DFT results

scalar-relativistic MP2 run on Ni + Ga system (two neutral atoms in free space), lowest electronic state found, spin-unrestricted (remark: unlike r2SCAN's) finished: Nα − Nβ at R = 0.25 Å = 3
r2SCAN run on amorphous indium-gallium oxide (2:1 In:Ga), O atom (bonded to 3 In and 1 Ga; 2.56 Å from the defect) at an O vacancy (charge 0; the missing O was bonded to 4 In; nearest metals In at 1.9 Å, In at 2.1 Å, In at 2.2 Å, In at 2.6 Å and In at 3.6 Å) (remark: such values missed their lab check; a learned potential made the glass; it may ionize in a larger cell) finished: C_Q (e²qQ/h) of ¹⁷O = 2.28 MHz, η (EFG) = 0.17
r2SCAN+rVV10 run on tBuNHNH2 adsorbed on hydroxylated α-Al2O3(0001), with 15.3 bridging OH per nm², coverage 0.73 per nm², intact finished: total Bader charge summed over the adsorbate atoms, net of nuclear charge = 0.03 e, vacuum-level change caused by the adsorbate = -0.29 eV
r2SCAN-D4//ωB97X-D3(BJ) run on gaseous AsCl2Br, name: bromodichloroarsine (remark: this method's mean absolute error is over its lab check's limit) finished: ionization energy without geometry relaxation = 10.25 eV
HSE06 ΔSCF on r2SCAN+rVV10 geometries run on hydroxylated MgO(111), with 13.1 bridging OH per nm², C atom (in C2F3O2; bonded to 3 F and C) of the adsorbed product of the step OH* + CF3COOH → O2CCF3* + H2O, coverage 1.09 per nm² (remark: its lab check passed, but had no case like this; the product may have lower forms; less sure, as electrons probably drifted into a level that the hole pulls down) finished: C 1s core-electron binding energy (CEBE) from the adsorbate-free substrate's vacuum level on a scale anchored to one measured line = 296.24 eV
r2SCAN+rVV10 run on bare Ru(0001) surface, reaction Ru(EtCp)(dmpd) → C14H19Ru* + H* (by C-H scission; Ru(EtCp)(dmpd) = (2,4-dimethylpentadienyl)(ethylcyclopentadienyl)ruthenium) at a full inhibitor layer of butanethiol (bound by BuSH → C4H9S* + ½ H2; 5.7 per nm²), less one molecule per cell,, 1.57 nm² cell (remark: not checked against measurements; a higher saddle may lie on the way) finished: transition-state energy relative to the separated reactants = 1.82 eV, reaction barrier from the adsorbed state = 2.45 eV, ΔETS, inhibited minus uninhibited surface, each at its best site = 3.47 eV
harmonic transition-state theory on RPBE//rev-vdW-DF2 run on elementary step CH2C(C)CH2* → CH2CC* + CH2* on θ-CuAl2(001) with Al termination (remark: the surface itself rearranges) finished: log10 k_fwd (s⁻¹) at 200 °C = -3.6, log10 k_fwd (s⁻¹) at 300 °C = -0.6, log10 k_fwd (s⁻¹) at 400 °C = 1.5, log10 of the reverse rate constant in s⁻¹ at 300 °C, per site at unit coverages = -0.4
RPBE//r2SCAN+rVV10 run on α-cristobalite SiO2(101) with single silanols (one OH per surface Si) at 4.9 per nm², reaction Ru(chd)(CO)3 → Ru(chd)(CO)2* + CO (neutral ligand's displacement; chd = 1,3-cyclohexadiene), 1.63 nm² cell (remark: not checked against measurements) finished: reactant adsorption energy (negative if bound) = 0.17 eV, reaction energy from separated reactants to separated products = 1.63 eV, best-site reaction energy including product desorption, from separated reactants to separated products (best of the sites found) = 1.53 eV, ΔE_rxn from the separated reactants to the adsorbed products, prior to desorption = 1.75 eV, energy required to desorb the gaseous product = -0.12 eV